Task: estimate the DFT-PBEsol result for NaCl-type strontium monoxide (at 8 gigapascals).
Answer: effective mass of electrons 0.48 m₀
Measurements on SrO (Fm-3m) at ambient pressure find an electron mass of 0.77 m_e (polaron, Hall mobility).